DFT results

Task: estimate the MACE-MPA-0 (machine-learned potential) result for In3GaP2As2 in Cm (-0.5% uniaxial strain along [010]).
Answer: V/N 26.6 Å3/atom

Q: What does PET-OMat-S (machine-learned potential) give for W<sub>2</sub>MoO<sub>9</sub> in #123?
A: The V/N is 14.2 Å3/atom.

Q: What does r2SCAN give for LaPd<sub>2</sub>Sb<sub>2</sub> in #129 (-1% (100) biaxial strain)?
A: The V/N is 22.8 Å3/atom.

Q: What does PET-OMat-S (machine-learned potential) give for ordered In<sub>0.5</sub>Ga<sub>0.5</sub>N in #8?
A: The V/N is 13.8 Å3/atom.